First-principles data

Q: What does hybrid DFT (HSE06) give for an O vacancy (charge +1; the missing O was bonded to 3 In; nearest metals In at 2.1 Å, In at 2.1 Å, In at 2.1 Å, Ga at 3.5 Å and In at 3.8 Å) in amorphous In-Ga-Zn oxide (In:Ga:Zn = 3:1:1) (remark: not checked against measurements; a learned potential made the glass)?
A: The energy relative to the average of the two neighboring charge states (positive if this form is never stable) is 1.11 eV.

Task: estimate the hybrid DFT (HSE06) result for an O vacancy (charge +1; the missing O was bonded to 1 In, 2 Ga and 1 Zn; nearest metals Ga at 1.8 Å, In at 2.4 Å, Ga at 2.4 Å, Zn at 2.4 Å and Ga at 3.5 Å) in amorphous In-Ga-Zn-O (In:Ga:Zn = 1:2:1) (remark: not checked against measurements; a learned potential made the glass).
Answer: energy relative to the average of the two neighboring charge states (positive if this form is never stable) 0.54 eV

Task: estimate the hybrid DFT (HSE06) result for an O vacancy (charge +1; the missing O was bonded to 2 Ga and 1 Zn; nearest metals Ga at 1.6 Å, Ga at 1.9 Å, Zn at 2.1 Å, Zn at 3.0 Å and In at 3.2 Å) in amorphous In-Ga-Zn-O (In:Ga:Zn = 2:1:2) (remark: not checked against measurements; a learned potential made the glass).
Answer: energy relative to the average of the two neighboring charge states (positive if this form is never stable) 1.19 eV

Task: estimate the hybrid DFT (HSE06) result for an O vacancy holding two H (charge +1; as two H on metals; the missing O was bonded to 4 Zn; nearest metals Zn at 1.8 Å, Zn at 1.9 Å, Zn at 1.9 Å, Zn at 2.1 Å and Ga at 3.5 Å) in amorphous In-Ga-Zn-O (In:Ga:Zn = 5:1:6) (remark: not checked against measurements; a learned potential made the glass; the structure isn't a minimum in HSE06).
Answer: energy relative to the average of the two neighboring charge states (positive if this form is never stable) 2.63 eV

Q: What does hybrid DFT (HSE06) give for an O vacancy holding one H (charge 0; as H on metal; the missing O was bonded to 1 In, 1 Ga and 1 Zn; nearest metals Ga at 1.7 Å, In at 1.8 Å, Zn at 2.1 Å, Ga at 3.5 Å and Zn at 3.6 Å) in amorphous In-Ga-Zn-O (In:Ga:Zn = 1:4:1) (remark: not checked against measurements; a learned potential made the glass; it may ionize in a larger cell)?
A: The energy relative to the average of the two neighboring charge states (positive if this form is never stable) is 0.78 eV.

Task: estimate the hybrid DFT (HSE06) result for an O vacancy (charge +1; the missing O was bonded to 4 Zn; nearest metals Zn at 1.8 Å, Zn at 1.9 Å, Zn at 2.0 Å, Zn at 2.5 Å and Zn at 3.2 Å) in amorphous oxide of In and Zn in the atomic ratio 1:5 (remark: not checked against measurements; a learned potential made the glass).
Answer: energy relative to the average of the two neighboring charge states (positive if this form is never stable) 0.48 eV

Task: estimate the hybrid DFT (HSE06) result for an O vacancy holding one H (charge 0; as H on metal; the missing O was bonded to 4 In; nearest metals In at 1.9 Å, In at 2.3 Å, Zn at 2.6 Å, In at 2.8 Å and In at 2.9 Å) in amorphous In-Ga-Zn-O (In:Ga:Zn = 10:1:1) (remark: not checked against measurements; a learned potential made the glass; it may ionize in a larger cell).
Answer: energy relative to the average of the two neighboring charge states (positive if this form is never stable) 0.99 eV

Task: estimate the hybrid DFT (HSE06) result for an O vacancy (charge +1; the missing O was bonded to 2 In and 1 Ga; nearest metals Ga at 1.7 Å, In at 1.9 Å, In at 2.4 Å, Zn at 3.2 Å and Zn at 3.3 Å) in InGaZnO4 quenched into the amorphous state at 3 K ps⁻¹ (remark: not checked against measurements; a learned potential made the glass).
Answer: energy relative to the average of the two neighboring charge states (positive if this form is never stable) 0.50 eV